{"compound": "aqueous Si–Si hydrolysis of the silicon model cluster Si(OH)3–SiH3", "system": "model with 3 extra explicit waters, reacting associatively in pure water", "method": "DLPNO-CCSD(T)/CBS//B3LYP-D4 plus ωB97M-V/SMD solvation", "remark": "this method missed its lab check", "Gibbs free energy change from the separated reactants to the product complex at 25 °C [kJ/mol]": -96.5}
{"compound": "β-Si3N4", "system": "aluminum interstitial (Al(i))", "method": "r2SCAN with HSE06 band edges", "remark": "a lower state may be missing; the guest may have taken a host atom's site; the host's gap may be too narrow", "(+1/0) level relative to the valence band maximum [eV]": 3.07, "(+1/0) level's depth below the conduction band minimum [eV]": 2.69, "(0/-1) level relative to the valence band maximum [eV]": 4.24, "(0/-1) level's depth below the conduction band minimum [eV]": 1.53, "(-1/-3) level relative to the valence band maximum [eV]": 5.00, "(-1/-3) level's depth below the conduction band minimum [eV]": 0.77}
{"compound": "clean Ru(0001) surface", "system": "tris(tert-butoxy)(hydroxy)silane adsorbed, 1.01 nm² surface unit cell", "method": "RPBE//r2SCAN+rVV10", "remark": "not checked against measurements; crowded by its periodic images", "E_ads of the molecule (negative = bound) [eV]": 0.65}
{"compound": "methylated a-SiO2 representing SiOCH, with surface densities of 2.8 nm⁻² for Si-CH3 and 1.4 nm⁻² for OH", "system": "reaction O-H* + Ru(EtCp)(dmpd) → O-Ru(EtCp)* + Hdmpd (Ru(EtCp)(dmpd) = (2,4-dimethylpentadienyl)(ethylcyclopentadienyl)ruthenium) at a full inhibitor layer of acetic acid (bound by AcOH + OH* → C2H3O2* + H2O; 0.7 per nm²), 1.45 nm² surface unit cell", "method": "ωB97M-V//r2SCAN+rVV10", "remark": "not checked against measurements; one patch of a glass that a learned potential made; the slab may have a lower form", "energy change of reaction from isolated reactants to adsorbed products [eV]": 0.23, "ΔE_rxn (separated reactants → separated products) [eV]": 1.56}
{"compound": "single V atom on freestanding single-vacancy (SV) graphene, one C atom removed", "method": "r2SCAN+rVV10", "remark": "this method missed its lab check", "binding energy at the most stable site, relative to the free atom (positive = bound) [eV]": 7.03, "transition-state energy for penetration relative to the free atom [eV]": -3.87, "ΔE at the most stable site vs. bulk V [eV]": -2.12, "transition-state energy of through-layer migration, bulk vanadium as reference [eV]": 1.04, "energy at the most stable site relative to an adatom on the pristine sheet [eV]": -5.95, "energy at the top of the pass-through path measured from the adatom state on the pristine monolayer [eV]": -2.79}
{"compound": "cleavage of the Ge–Si bond by aqueous HF2⁻ in the GeH(SiH3)(OH)-SiH3 cluster model of SiGe", "system": "microsolvated by 3 additional H2O, c(etchant) = 1 mol/L, direct path without an adduct", "method": "ωB97M-V/SMD//B3LYP-D4", "remark": "this method missed its lab check; ωB97M-V's barriers for Ge and SiGe are far above those from measured etch rates", "gas-phase electronic energy component of the Gibbs free energy of activation at 25 °C [kJ/mol]": 19.3, "continuum solvation term of the activation Gibbs energy ΔG‡ at 25 °C [kJ/mol]": 69.4, "ΔZPE‡ at 25 °C [kJ/mol]": 0.9, "thermal enthalpy component of the free energy barrier at 25 °C [kJ/mol]": 2.1, "-TΔS term in the Gibbs free energy barrier at 25 °C [kJ/mol]": 47.5}
{"compound": "a-InGaZnO4 model prepared by cooling at 3 K/ps", "system": "Zn atom (bonded to 5 O; 2.87 Å from the defect) at interstitial H (charge -1; as H on metal; nearest metals In at 1.8 Å, Ga at 2.7 Å, Zn at 2.9 Å, Ga at 2.9 Å and In at 2.9 Å)", "method": "LAK on r2SCAN geometries", "remark": "such values missed their lab check; a learned potential made the glass; usually not the lowest form at this charge; includes a lasting rearrangement of the glass; the sign means little, as η is near 1", "QCC C_Q for Zn-67 [MHz]": -18.2}
{"compound": "(001) rs-MgO/rs-CaO SL", "system": "P4/mmm phase, 3/1 cation-layer periodicity, no external stress", "method": "DD-PBE0 on r2SCAN+rVV10 geometries", "remark": "not checked against measurements", "computed energy band gap [eV]": 6.71}
{"compound": "planar-constrained hexagonal h-AlN with 4.17% of the cations replaced by B", "system": "Al46B2N48 SQS supercell, one configuration, coherent with wurtzite (0001) at +1% biaxial strain", "method": "HSE06 on r2SCAN+rVV10 geometries", "remark": "this method missed its lab check", "computed energy band gap (counting any defect levels) [eV]": 4.72}
{"compound": "free-standing (112) slab of tetragonal (P42/nmc) HfO2 with 7 cation layers", "system": "pristine surface, indexed using lattice parameters 3.6, 3.6 and 5.2 Å", "method": "r2SCAN+rVV10", "remark": "not checked against measurements; the film left that phase as it relaxed, and what it became depends on the search", "surface excess energy per unit area relative to the parent crystal, averaged over both sides [J/m²]": 1.971, "energy measured from that of the bulk P21/c monoclinic structure [meV per cation]": 766.8, "vacuum-level difference ΔE_vac between the two sides (absolute value) [eV]": 0.17}
{"compound": "wurtzite GaN co-doped with Be on 2.08% of cation sites and O on 2.08% of anion sites", "system": "relaxed lattice parameters and positions (zero stress), one Ga47BeN47O SQS, no configurational averaging", "method": "DFT-LDA", "remark": "not checked against measurements", "cell parameter a [angstrom]": 3.147, "c lattice parameter [angstrom]": 5.127}
{"compound": "rutile TiO2", "space_group": "P42/mnm", "system": "vacancy of Ti, charge 0, spin 1, about C1 symmetry, nucleus: O with 3 Ti at 1.93 to 2.05 Å, 2.65 Å from the atom with the most spin", "method": "DD-PBE0 on HSE06 geometries", "remark": "the state is in doubt", "a_iso(¹⁷O) [MHz]": -2.38, "anisotropic ¹⁷O hyperfine coupling constant b (A∥ = a + 2b) [MHz]": -2.16, "oxygen-17 quadrupole coupling constant (QCC) [MHz]": 1.53, "Voronoi spin population of the atom [electrons]": 0.022}
{"compound": "CH3CH2I* on Mo(110)", "method": "rev-vdW-DF2", "remark": "this method missed its lab check", "ΔE_ads (negative for stable adsorption) [eV]": -1.41, "E_f [CH4(g)/HI(g)/H2(g) reference] [eV]": -0.18}
{"compound": "initially bare Ge(100), with buckled dimers (p(2×2)), after adsorbing 9.4 F per nm²", "system": "reaction 1/2 F2(g) → F(surface), 1.28 nm² cell", "method": "r2SCAN+rVV10", "remark": "this method missed its lab check on metals; a rebuilt layer, which a real surface needn't reach", "mean energy change of the reaction on going from zero to this coverage [eV]": -3.66, "incremental reaction energy, averaged from 7.8 per nm² up to this coverage [eV]": -3.48}
{"compound": "ferroelectric LiTaO3", "system": "sodium interstitial (Na(i))", "method": "r2SCAN with HSE06 band edges + a polaron self-interaction correction", "remark": "a lower state may be missing; the host's gap is unsure; the guest may have taken a host atom's site", "(+1/0) level relative to the valence band maximum [eV]": 5.09, "(+1/0) level's depth below the conduction band minimum [eV]": 0.35}
{"compound": "the reaction Ta(CO)* → Ta* + CO* on N-terminated ε-TaN(10-11)", "method": "RPBE//rev-vdW-DF2", "remark": "this method puts whole depositions too far uphill", "ΔE_rxn (species adsorbed separately) [eV]": 1.08}
{"compound": "lead zirconium titanium oxide (Pb2ZrTiO6)", "space_group": "R3m, #160", "system": "substitutional ruthenium impurity at the titanium site (Ru(Ti)), at the chemical-potential limit giving the lowest formation energy, Δμ(Ru) = 0 eV, Δμ(Ti) = -6.58 eV (elemental references)", "method": "r2SCAN with HSE06 band edges", "remark": "not checked against measurements", "defect formation energy ΔH_D,q (q = -2, E_F = E_V) [eV]": 5.50, "defect formation energy ΔH_D,q (q = -3, E_F = E_V) [eV]": 10.11, "defect formation energy ΔH_D,q (q = -4, E_F = E_V) [eV]": 13.32, "E_form (E_F at midgap) [eV]": 0.46}
{"compound": "amorphous In-Ga oxide (In:Ga = 3:1)", "system": "O atom (of a hydroxyl; neighbours Ga at 1.91 Å (which has 4 O), In at 2.22 Å (6 O), In at 2.27 Å (6 O); H at 0.994 Å; 0.99 Å from the defect) at interstitial H (charge +1; as a hydroxyl; nearest metals Ga at 2.3 Å, In at 2.6 Å, In at 2.8 Å, In at 3.0 Å and In at 3.0 Å)", "method": "LAK ΔSCF on r2SCAN geometries", "remark": "a learned potential made the glass; without the cell's charged background, about 0.2 eV higher per unit of positive charge", "O 1s core-level binding energy shift relative to the O average in the defect-free film [eV]": 1.49}
{"compound": "interstitial O at the coincidence interface of RuAl(110) with Ta-terminated WC-type TaN(0001)", "system": "one solute atom per 1.51 nm², matched at 6:10 surface cells, rotated by 24.7°, TaN strained by 1.6% and -0.5%", "method": "r2SCAN meta-GGA", "remark": "not checked against measurements; an idealized interface, with no sites tried inside the TaN", "segregation energy of the most favorable segregation site, with respect to an interstitial site in bulk RuAl (negative for binding) [eV]": -1.70}
{"compound": "CH3NC(CH3)N adsorbed on Cu(111)", "method": "optB88-vdW//rev-vdW-DF2", "remark": "the same calculation in rev-vdW-DF2 missed its lab check", "E_f [CH4(g)/NH3(g)/H2(g) reference] [eV]": 3.44}
{"compound": "wet-etch step in which aqueous F⁻ with NH4⁺ cleaves the Si-Si bond of SiH2(SiH3)-SiH3 (cluster model of Si)", "system": "3 additional explicit water molecules, 1 M preassociated etchant, associative pathway", "method": "LC-ωPBE-D3(BJ)/SMD//B3LYP-D4", "remark": "this method missed its lab check", "free energy of the pre-reaction complex with respect to the isolated reactants at 25 °C [kJ/mol]": 28.8, "Gibbs free energy of the first transition state (Si-F bond formation) relative to the separated reactants at 25 °C [kJ/mol]": 67.6, "free energy of intermediate 1 (adduct) at 25 °C with respect to the separated reactants [kJ/mol]": 64.7, "ΔG of the second intermediate vs. separated reactants (bond broken, new group bound to the center, 25 °C) [kJ/mol]": 119.9, "relative Gibbs energy of transition state 3 (Si-O formation and 2 H transfers, separated reactants = 0, 25 °C) [kJ/mol]": 125.2, "Gibbs free energy change from the separated reactants to the product complex at 25 °C [kJ/mol]": -11.4}
{"compound": "gaseous BrF3⁺", "system": "doublet, cation of: bromine trifluoride", "method": "ωB97X-D3(BJ)", "shortest Br–F bond length (central atom to ligand) [angstrom]": 1.671, "max. central atom-ligand distance d(Br-F) [angstrom]": 1.727, "θ_min(F–Br–F) [°]": 88, "widest angle at bromine between two Br–F bonds [°]": 154}
{"compound": "Al in place of Hf at the 180° domain wall on (110) in polar orthorhombic (Pca21) HfO2", "system": "with the tetragonal pattern reversed and the polar layers in register, charge -1, defect at (0, 0, 0) of the non-polar parent's cell, one defect per 73 Å² of wall, wall moving with oxygen crossing the cation plane", "method": "r2SCAN+rVV10", "remark": "not checked against measurements; depends on the cell's width", "total barrier to moving the same area of domain wall with no defect present [eV]": 0.264}
{"compound": "amorphous oxide with a metal composition of In:Ga:Zn = 10:1:1", "system": "O atom (of those within 4 Å) whose 1s level changes most at an O vacancy holding one H (charge +1)", "method": "HSE06 ΔSCF on r2SCAN geometries", "remark": "not checked against measurements; a learned potential made the glass; without the cell's charged background, about 0.2 eV higher per unit of positive charge", "ΔE_B(O 1s) relative to the O average in the defect-free film (mean of 12 sites) [eV]": 0.34, "lowest O 1s core-level shift among 12 sites, relative to the mean O 1s binding energy of the defect-free film [eV]": -0.20, "O 1s BE shift vs. the defect-free film's O mean (highest of 12 sites) [eV]": 0.89, "mean O 1s core-level binding-energy shift over the 3 sites bonded to 3 In (relative to the O mean in the defect-free film) [eV]": 0.11, "mean O 1s core-level binding-energy shift over the 3 sites bonded to 4 In (relative to the O mean in the defect-free film) [eV]": 0.22}